{"formula": "beta-manganese(IV) oxide", "case": "double counting: following, kelvin: 600", "lab value": "MnO2 (pyrolusite, P42/mnm): band gap = 0.25 eV", "xc": "PBEsol+DMFT at 600 K, paramagnetic", "paramagnetic DFT+DMFT gap [eV]": 1.6, "maximum persistent local magnetic moment along one axis in the paramagnetic state (DMFT) [μ_B]": 2.9, "largest equal-time local moment along one axis in DMFT [μ_B]": 3.11}
{"formula": "tin(IV) hydride", "sg": "P-3m1", "xc": "rev-vdW-DF2", "calculated density [g/cc]": 2.29, "formation energy with respect to competing phases [meV per atom]": 121, "total density of states (TDOS) at E_F [per eV per atom]": 0.11}
{"formula": "Na5Fe4O9", "sg": "C2/m", "xc": "r²SCAN+U", "calculated density [g/cc]": 4.10, "total density of states (TDOS) at E_F [per eV per atom]": 0.094}
{"formula": "Ra3Sr2Fe3O12", "sg": "R3", "xc": "r²SCAN+U", "largest atomic magnetic moment [μ_B]": 2.58, "volume magnetization μ_0M [T]": 0.00, "energetic preference for ferromagnetism over the lowest-lying alternative ordering [meV per magnetic atom]": -11}
{"formula": "FeVO4", "sg": "Cmcm", "lab value": "FeVO4 (P-1): formation enthalpy = -277.72 kcal/mol (298 K)", "xc": "PBE+U", "formation energy from the elements [eV/atom]": -2.07}
{"formula": "LaCo2As2", "sg": "I4/mmm", "xc": "DFT (LDA)", "calculated density [g/cc]": 8.29, "total density of states (TDOS) at E_F [per eV per atom]": 0.61}
{"formula": "Nb5S2", "sg": "I4/mmm", "case": "spin polarisation off", "xc": "r²SCAN+rVV10", "formation energy from the elements [eV/atom]": -0.68}
{"formula": "Li3YAs2", "sg": "P-3m1", "xc": "DFT-PBE", "calculated density [g/cc]": 4.09, "formation energy with respect to competing phases [meV per atom]": -10, "E_coh per atom [eV/atom]": 3.51}
{"formula": "Li2ScPS", "sg": "P-3m1", "xc": "DFT-r2SCAN", "formation energy from the elements [eV/atom]": -1.48}
{"formula": "Li2FeC", "sg": "P6/mmm", "xc": "DFT-r2SCAN", "calculated density [g/cc]": 2.84, "E_coh per atom [eV/atom]": 3.59, "total density of states (TDOS) at E_F [per eV per atom]": 0.46}
{"formula": "KLi2Sb", "sg": "Pmmn", "xc": "DFT-PBE", "net magnetization [μ_B/atom]": 0.00}
{"formula": "ScAgSn", "sg": "Pnma", "xc": "DFT-r2SCAN", "net magnetization [μ_B/atom]": 0.00}
{"formula": "LaBi2O4I", "sg": "P4/mmm", "case": "no spin", "xc": "DFT-PBE", "calculated density [g/cc]": 7.71, "E_coh per atom [eV/atom]": 4.77}
{"formula": "LiAgIn2Se4", "sg": "I-4", "xc": "DFT-r2SCAN", "formation energy from the elements [eV/atom]": -0.79}
{"formula": "CsMnCrBr6", "sg": "P6_3/mmc", "xc": "DFT-r2SCAN", "largest atomic magnetic moment [μ_B]": 4.44, "volume magnetization μ_0M [T]": 0.33, "energetic preference for ferromagnetism over the lowest-lying alternative ordering [meV per magnetic atom]": 25}
{"formula": "FeScO2", "sg": "R-3m", "case": "double counting: following, kelvin: 600", "xc": "PBEsol+DMFT at 600 K", "magnetic-ion share of the DOS at whichever edge of that gap has the smaller share [%]": 71}